Simulation summary

| Formula | System | Method | Remark | lg of the substrate-to-substrate uptake rate ratio, Cu(111) divided by SiO₂, T = 250 °C | lg of the substrate-to-substrate uptake rate ratio, Cu(111) divided by SiO₂, T = 400 °C | lg of the substrate-to-substrate uptake rate ratio, Cu(111) divided by SiO₂, T = 550 °C |
|---|---|---|---|---|---|---|
| bare Cu(111) versus amorphous SiO2 with 4.1 OH per nm² | initial uptake of MoCl5 with no inhibitor, precursor at 10 Pa | transition-state theory on optB88-vdW//r2SCAN+rVV10 (no better than guessing on published processes) | r2SCAN+rVV10 missed its lab check on sticking probabilities; first steps on ideal surfaces, not a film's selectivity; one patch of a glass that a learned potential made; the slab has a lower form; this approach missed its lab check on selectivity; uptake on Cu(111) may be too high; uptake on SiO2 may be too low | 0.0 | 0.4 | 0.3 |